{"compound": "Li4AgH3", "space_group": "R-3m", "method": "vdW-DF3-opt2", "mean surface energy of the equilibrium morphology [J m-2]": 0.55, "Wulff shape flatness": 1, "elongation of the equilibrium morphology": 1.22, "formation energy E_f of 5 nm NPs [eV/atom]": -0.334}